First-principles data

Calculations on tetragonal Lu₂HfIr₃ (P4/mmm, tetragonal) with DFT (r2SCAN) yield a real relative permittivity (n² − k²) at 633 nm of -5.5 and a dielectric loss factor ε″ at 633 nm wavelength of 13. Calculations on orthorhombic Sr₂HgBi₂ (Cmc2₁, orthorhombic) with r2SCAN+rVV10 yield a real relative permittivity (n² − k²) at 633 nm of 19 and a dielectric loss factor ε″ at 633 nm wavelength of 15. With DFT (r2SCAN), we obtain for tetragonal MgGa₆ (P4/mmm, tetragonal) a real relative permittivity (n² − k²) at 633 nm of -46 and a dielectric loss factor ε″ at 633 nm wavelength of 37. Calculations on rhombohedral Y₂RhAl₃ (R-3m, rhombohedral) with DFT (r2SCAN) yield a real relative permittivity (n² − k²) at 633 nm of -8.1 and a dielectric loss factor ε″ at 633 nm wavelength of 16. Calculations on monoclinic Hg₂USe₂ (C2/m, monoclinic) with r2SCAN+rVV10 yield a real relative permittivity (n² − k²) at 633 nm of 10 and a dielectric loss factor ε″ at 633 nm wavelength of 7.9. Calculations on tetragonal TaPt₁₂Sn₃ (P4/mmm, tetragonal) with DFT (r2SCAN) yield a real relative permittivity (n² − k²) at 633 nm of 14 and a dielectric loss factor ε″ at 633 nm wavelength of 35. With DFT (r2SCAN), we obtain for CaCoGa2 (R-3m) a real relative permittivity (n² − k²) at 633 nm of -9.3 and a dielectric loss factor ε″ at 633 nm wavelength of 12. Calculations on hexagonal YFe₃Ge₂ (P6₃/mmc, hexagonal) with DFT (r2SCAN) yield a real relative permittivity (n² − k²) at 633 nm of -4.6 and a dielectric loss factor ε″ at 633 nm wavelength of 17. Calculations on TiTaCAs (P-3m1) with DFT (r2SCAN) yield a real relative permittivity (n² − k²) at 633 nm of 2.1 and a dielectric loss factor ε″ at 633 nm wavelength of 19. With DFT (r2SCAN), we obtain for tetragonal WNiRhIr (I-4m2, tetragonal) a real relative permittivity (n² − k²) at 633 nm of 8.8 and a dielectric loss factor ε″ at 633 nm wavelength of 33. Calculations on rhombohedral Sc₂SnN (R-3m, rhombohedral) with DFT (r2SCAN) yield a real relative permittivity (n² − k²) at 633 nm of -3.0 and a dielectric loss factor ε″ at 633 nm wavelength of 15. Calculations on trigonal MnCo₂ (P-3m1, trigonal) with DFT (r2SCAN) yield a real relative permittivity (n² − k²) at 633 nm of -4.4 and a dielectric loss factor ε″ at 633 nm wavelength of 17.